Simulation summary

At the r2SCAN level, Fe1 Ir4 Ti5 [P4/mmm, #123] shows a magnetic polarization J of 0.049 T and a spin polarisation at the Fermi level of 28 %.